a-SiN:H ([H] = 20 at.%, cell composition Si$_{44}$N$_{62}$H$_{26}$), one Kr atom, lowest-energy interstitial site of one cell, centre 3.13 Å from the nearest pristine host atom, shortest contact with the host Kr···H 3.13 Å
functional: rev-vdW-DF2 on r2SCAN+rVV10 geometries
remark: not checked against measurements; the glass is a bond-switching model
dissolution energy (referenced to the free gas, negative if favorable): -0.39 eV

H at the Σ5 (210)[001] symmetric tilt grain boundary in fcc Cu, 1.17 solute atoms per nm²
functional: PBEsol
remark: the same calculation in r2SCAN missed its lab check
energy change on moving the solute from its most stable bulk Cu site to the most stable segregation site (negative if bound): -0.26 eV

bare monoclinic ZrO2(-111), Cl atom (bonded to 2 Zr of the surface) of reacted SiHCl3 (split into Cl2HSi (on O and Zr) and Cl (on Zr)), coverage 0.75 per nm²
functional: PBEsol ΔSCF on r2SCAN+rVV10 geometries
remark: not checked against measurements; other products may be lower
E$_{B}$(Cl 2p3/2) − E$_{B}$(Cl 2p3/2, Cl bonded to Si in SiHCl$_{3}$ gas): -3.19 eV

Al$_{2}$O$_{3}$ (alumina) (R-3c), brittle cleavage parallel to the (11-20) crystallographic plane, corundum phase, O termination on both faces, interlayer spacing 0.54 Å at the cleavage plane
functional: r2SCAN
remark: on a k-mesh that may miss the band edges
theoretical E$_{g}$ with the two halves rigidly pulled apart by 1.4 Å: 3.14 eV
theoretical E$_{g}$ with the two halves rigidly pulled apart by 1.9 Å: 2.66 eV
theoretical E$_{g}$ with the two halves rigidly pulled apart by 2.6 Å: 2.44 eV
theoretical E$_{g}$ with the two halves rigidly pulled apart by 3.6 Å: 2.42 eV

tetragonal PbTiO3 (P4mm), Si on O's site, on the 1b site with 1 Ti neighbours at a mean 1.76 Å
functional: r2SCAN with HSE06 band edges
remark: a charge may not be stable; a lower state may be missing; such peaks were too low in GaN
E$_{em}$ (radiative h⁺ capture, initial charge +2): 1.50 eV

reaction iPr-dad* → CH3CH(CH3)NCHCHNC(CH3)CH3* + H* on Al/Co-terminated CoAl(110), iPr-dad: 1,4-diisopropyl-1,4-diazabutadiene
functional: harmonic transition-state theory on rev-vdW-DF2
remark: this method missed its lab check on barriers
log₁₀ of the forward rate constant k$_{f}$ (s⁻¹) at 200 °C: 7.2
log₁₀ of the forward rate constant k$_{f}$ (s⁻¹) at 300 °C: 8.1
log₁₀ of the forward rate constant k$_{f}$ (s⁻¹) at 400 °C: 8.8
log10(k$_{rev}$/s⁻¹) at 300 °C, per site at unit coverages: 5.7
log10 of the reaction probability per gas-surface collision at 300 °C: 0.0

gas-phase reaction ScCp2(tBu) → ScCp2 + tBu
functional: a collision-limit estimate on PBE0-D3(BJ)
remark: not checked against measurements
log10(k∞,max/s⁻¹) at 200 °C: 1.0
log10(k∞,max/s⁻¹) at 300 °C: 4.4
log10(k∞,max/s⁻¹) at 400 °C: 6.8

gas-phase ion-pair formation e⁻ + GeMe(OH)3 → Ge(OH)3⁻ + CH3⁺ + e⁻
functional: CCSD(T)//ωB97X-D3(BJ)
remark: not checked against measurements
thermochemical reaction threshold ΔE(0 K): 10.85 eV

β-Si$_{3}$N$_{4}$(0001) with mixed OH/NH termination (6.0 and 6.0 groups per nm², respectively), reaction O-H* + Hf(NMe2)4 → O-Hf(NMe2)3* + HNMe2 (Hf(NMe2)4 = tetrakis(dimethylamido)hafnium) at a full inhibitor layer of (dimethylamino)trimethylsilane (bound by SiMe3(NMe2) + H* → SiC3H9* + C2H7N; 2.0 per nm²), lateral cell area 1.50 nm², under 10 Pa of gas
functional: transition-state theory on HSE06-D3(BJ)//r2SCAN+rVV10
remark: not checked against measurements; from a constrained structure, not a true saddle; the slab has a lower form; with estimated vibrations
log10 of the net rate per site in s⁻¹ at 150 °C, ignoring competing reactions: -12.0
log10 of the net rate per site in s⁻¹ at 250 °C, ignoring competing reactions: -10.2
log10 of the net rate per site in s⁻¹ at 350 °C, ignoring competing reactions: -9.0

GeSi3 (P-4m2), Sc on Ge's site, an ordered alloy
functional: r2SCAN with HSE06 band edges
remark: a charge may not be stable; such peaks were too low in GaN; this method missed its lab check on levels
peak emission energy E$_{em}$ for electron capture at charge 0 (if radiative): 0.38 eV

clean W(110), Mo(C6H6)2 adsorbed on a full inhibitor layer of (dimethylamino)trimethylsilane (bound by SiMe3(NMe2) → SiC5H14N* + ½ H2; 2.0 per nm²), lateral cell area 1.48 nm², under 10 Pa of gas
functional: transition-state theory on r2SCAN+rVV10
remark: not checked against measurements; a structure isn't fully relaxed; it binds more strongly between the inhibitors; rates may be too high at low temperature; the adsorbed precursor has a lower state, perhaps behind a barrier; with estimated vibrations
log10(θ) at adsorption-desorption equilibrium for the intact molecule, 250 °C, reactions ignored: -8.2

the gas-phase dissociative electron attachment e⁻ + RuCp(allyl)(CO) → Ru(allyl)(CO) + Cp⁻
functional: r2SCAN-D4//ωB97X-D3(BJ)
remark: not checked against measurements
thermochemical reaction threshold ΔE(0 K): 2.47 eV

Os–Pb pair (neutral atoms, isolated), lowest electronic state found, head-on collision, vs. center-of-mass energy
functional: scalar-relativistic Hartree-Fock
remark: not checked against measurements; lacks spin-orbit coupling, which matters here
turning-point distance for a collision energy of 1 eV: 2.235 Å
turning-point distance for a collision energy of 3 eV: 2.102 Å
turning-point distance for a collision energy of 10 eV: 1.875 Å
turning-point distance for a collision energy of 30 eV: 1.615 Å
turning-point distance for a collision energy of 100 eV: 1.311 Å

hydroxylated monoclinic HfO2(-111), with 2.3 terminal OH and 2.3 bridging OH per nm², reaction O-MoCl4* + H2O → O-MoCl3(OH)* + HCl (co-reactant's ligand exchange; following O-H* + MoCl5 → O-MoCl4* + HCl; the grafted Mo is bonded to two O of the surface), 1.31 nm² cell
functional: HSE06-D3(BJ)//r2SCAN+rVV10
remark: r2SCAN+rVV10 missed its lab check on barriers; a higher saddle may lie on the way; the barrier may be largely the molecule's release from another site
activation energy with respect to the adsorbed reactant: 2.11 eV
apparent activation energy (TS relative to the separated reactants): 0.72 eV
reverse barrier from the adsorbed products: 0.55 eV

a-SiO$_{2}$ with OH coverage of 4.1 nm⁻², C atom (bonded to 2 N, and to Si of the surface) of intact adsorbed 1,3-dimethylimidazol-2-ylidene, at a coverage of 0.69/nm²
functional: HSE06 ΔSCF on r2SCAN+rVV10 geometries
remark: not checked against measurements; one small patch, and a learned potential made the glass; the surface is metastable, as it has a lower form; at best metastable, as a reacted form is lower
core-level C 1s binding-energy shift (relative to C bonded to 2 N in gaseous IMe): 2.10 eV

the reaction SiH3Cl* → SiH3* + Cl* on Si-terminated NiSi2(111) precovered with 3.3 (EtCp) per nm², 1.54 nm² cell
functional: harmonic transition-state theory on r2SCAN+rVV10//rev-vdW-DF2
remark: the same calculation in rev-vdW-DF2 missed its lab check on clean surfaces' barriers; the layer has a lower arrangement that the search missed; the barrier may be too high, as the path starts above the reactants' lowest state; the surface itself rearranges; the search may have missed a lower arrangement of the layer
log₁₀ of the forward rate constant k$_{f}$ (s⁻¹) at 200 °C: -5.0
log₁₀ of the forward rate constant k$_{f}$ (s⁻¹) at 300 °C: -2.1
log₁₀ of the forward rate constant k$_{f}$ (s⁻¹) at 400 °C: -0.1
log10 of the reactive sticking coefficient at 300 °C, neglecting site blocking by the layer: -14.9

β-gallium oxide (C2/m), P$_\text{O}$, charge +2, spin 1/2, on the O site with 3 Ga at a mean 1.91 Å, about C1 symmetry, nucleus: O with 3 Ga at 1.82 to 1.92 Å, 3.07 Å from the atom with the most spin
functional: r2SCAN on HSE06 geometries
remark: this charge is never the stable one; in a test radical the isotropic part was over 25% off the all-electron value
¹⁷O isotropic hyperfine coupling constant: -13.9 MHz
anisotropic part b of the ¹⁷O hyperfine interaction (A∥ = a$_{iso}$ + 2b): -5.74 MHz

Sc-substituted polar orthorhombic ZrO$_{2}$ with Sc on 6.25% of cation sites and 1.56% of the O sites vacant to compensate it, (001) thin film under 0% biaxial strain, one quasirandom Zr$_{30}$Sc$_{2}$O$_{63}$ supercell
functional: r2SCAN
remark: not checked against measurements
mean static dielectric constant at fixed strain: 25.6
through-thickness static dielectric constant at fixed strain: 28.1
ε$_{∞}$ (mean): 4.98
long-axis (a) static dielectric constant, strain-clamped: 21.6
ε$_{22}$^S (static): 27.1
static dielectric constant along the polar c axis at fixed strain: 28.1

substrate-free film of 3 cation layers cut parallel to (110) from crystalline SnO$_{2}$ of the α-PbO$_{2}$ structure type (Pbcn), Miller indices referred to a 4.7 × 5.7 × 5.2 Å cell, clean surface
functional: r2SCAN+rVV10
remark: not checked against measurements
layer-averaged bond length for cation layer 1 (layer 1 outermost, both faces averaged): 2.046 Å
layer-averaged bond length for cation layer 2 (layer 1 outermost, both faces averaged): 2.057 Å

FSG dielectric (SiOF) with [F] = 7 at.% (Si$_{36}$F$_{8}$O$_{68}$), reaction Si-O + NH3 → Si-NH2 + H-O of one molecule with one Si-O bond, one site chosen for a low TS energy: bond length 1.61 Å, Si under attack bound to 1 F and 3 O, departing O bound to 2 Si, ∠Si–O–Si = 135°
functional: r2SCAN on r2SCAN+rVV10 geometries
remark: not checked against measurements; the glass is a bond-switching model; other bonds change too
encounter complex energy relative to the infinitely separated molecule and glass: -0.23 eV

gaseous BO, name: boron monoxide
functional: ωB97X-D3(BJ)
net Hirshfeld charge on the B atom: 0.34 e
net Hirshfeld charge on the O atom: -0.34 e
Hirshfeld spin population on the B atom: 0.99
Hirshfeld spin population on the O atom: 0.01

an isolated pair of neutral H and Zr atoms, lowest electronic state found, classical scattering by the repulsive part of the potential, by centre-of-mass energy
functional: scalar-relativistic ωB97M-V
remark: not checked against measurements
momentum-transfer cross section at 100 eV: 1.11 Å²
momentum-transfer cross section at 300 eV: 0.501 Å²
momentum-transfer cross section at 1000 eV: 0.165 Å²
momentum-transfer cross section at 3000 eV: 0.0519 Å²

H interstitial in amorphous In-Ga-Zn-O (In:Ga:Zn = 3:1:1)
functional: DD-PBE0
remark: a learned potential made the glass; not checked against measurements
std. dev. over sites of the lowest single-hop barrier for the proton to move to another O, charge +1: 0.23 eV

H-elimination step cyclo[CCHCHCHCH]* → cyclo[CCCHCHCH]* + H* on a CoSi(100) slab with Co/Si termination
functional: RPBE//rev-vdW-DF2
remark: not checked against measurements
ΔE$_{r}$ (each adsorbed species calculated separately): 0.79 eV

clean Si(100)-p(2×2) with buckled dimers, one impact of a neutral 50 eV Ar atom, incident at 75° from the normal, on a line that passes 0.90 Å from Si at the top and 1.96 Å from Si 0.7 Å below the top, slab at 0 K, at the moment of the greatest force on the projectile
functional: r2SCAN molecular dynamics
remark: one trajectory, not a mean
force on the bombarding species: 29.6 eV/Å
separation between the projectile and its nearest Si neighbour: 1.58 Å
projectile depth below the topmost host atom (negative if above): -1.25 Å
instantaneous projectile kinetic energy: 37.75 eV

wurtzite AlN with 16.7% La on the cation sublattice, biaxially strained (+2%) (0001) film, single Al$_{40}$La$_{8}$N$_{48}$ SQS, coherent polarization reversal through the layered hexagonal phase
functional: PBEsol
remark: the same calculation in r2SCAN+rVV10 missed its lab check; real films switch at far lower fields
ideal coercive field from the steepest point of the switching energy profile, forward: 26.8 MV/cm
intrinsic coercive field for backward switching, from the steepest slope of the energy path: 25.4 MV/cm

B–C pair (neutral atoms, isolated), lowest-energy state found, with respect to the isolated atoms
functional: scalar-relativistic ωB97M-V
remark: not checked against measurements
interatomic potential energy U(r) at r = 1.2 Å: -2.461 eV

RuO(PhEt) adsorbed on Ru(0001), PhEt: ethylbenzene
functional: optB88-vdW//rev-vdW-DF2
remark: the same calculation in rev-vdW-DF2 missed its lab check
formation energy referenced to solid Ru and gas-phase CH$_{4}$, H$_{2}$O and H$_{2}$: 6.37 eV

the aqueous cleavage of the Si-O bond of Si(OH)-O at a corner of the prism Si6O9, on the edge between its two triangles, whose other corners bear H (a cluster model of SiO2) by water (helped by H3PO4), 3 further explicit waters, etchant at 1 mol/L, associative path
functional: ωB97M-V/SMD//B3LYP-D4
remark: this method missed its lab check
activation free energy at 25 °C (largest rise from the reactants or any earlier minimum): 102.6 kJ/mol
common logarithm of the transition-state theory (TST) rate per bond per second in 1 molar etchant at 25 °C: -5.2
log_10 of the per-bond second-order Eyring rate constant (M⁻¹ s⁻¹) at 25 °C in the dilute limit: -5.2

H-elimination step cyclo[CH(SiH$_{2}$)CHCHCHCH]* → cyclo[CH(SiH)CHCHCHCH]* + H* on a NiSi(111) slab with Ni/Si termination
functional: rev-vdW-DF2
remark: this method missed its lab check; the surface itself rearranges; a lower path, on which other bonds change too, may exist
activation energy (E$_{a}$) relative to the adsorbed reactant state: 0.46 eV

FeCl$_{2}$(10-14), reaction Fe(CO)* + 2 Cl* → Fe vacancy + FeCl2(CO)(g) at a top Fe atom (originally bonded to 5 Cl), 1.50 nm² supercell
functional: rev-vdW-DF2//r2SCAN+rVV10
remark: not checked against measurements; another spin state is close in energy; includes a rearrangement of the surface; its electronic state is in doubt; the vacancy's form may be peculiar to r2SCAN+rVV10
energy to desorb the etch product: 1.10 eV

Na–Xe pair (neutral atoms, isolated), lowest-energy state found, with respect to the isolated atoms
functional: scalar-relativistic CCSD(T)
remark: not checked against measurements
interatomic potential energy U(r) at r = 3.25 Å: 0.124 eV
interatomic potential energy U(r) at r = 3.5 Å: 0.071 eV
interatomic potential energy U(r) at r = 3.75 Å: 0.039 eV